DFT results

LDA predicts that BaSrMgSi2O7 (P2_1) (remark: doubtful: it includes the strain energy of another functional's geometry) has a Ba2MgSi2O7–Sr2MgSi2O7 mixing energy (P-421m endmembers as reference) of 1.271 meV per atom.
r²SCAN gives a neutral H interstitial in AgCuO2 (P63/mmc) (32-atom cell, from the pure elements) (remark: doubtful: the run may have ended in a false, metastable or unconverged electronic or spin state) a formation enthalpy of -0.27 eV.
HISS+SOC predicts that the (11-20) surface of In3Ga2P2Sb3 (R3m) (4.3 Å film) has a calculated minimum vertical band gap of 2.234 eV.
r²SCAN gives the HfTi2CrC4 (010) surface (C2/m) (t_film = 6.1 Å) a net spin moment of 0.09 μ_B/atom.
LDA (VWN) predicts that Sc6Sn2S (P-3m1) has a calculated band gap of 0.00 eV.
HSE12 predicts that Cd substituting for Cu (next to 1 Co, 1 Cu and 6 Sn) in CoAu2Cu3Sn6 (P3m1) (1 in 9) has an electronic density of states near the Fermi level (within about 0.4 eV) of 0.330 states/eV per atom.
r2SCAN+rVV10 gives the (100) surface of RbNa2NiO2 (I4/mmm) (9.3 Å film) a calculated band gap of 0.41 eV.
HSE06 predicts that the (100) surface of Sc2Zn2Sn (P4/mbm) (6.8 Å film) (remark: doubtful: it includes the strain energy of another functional's geometry) has a specific surface energy of 1.23 J/m2.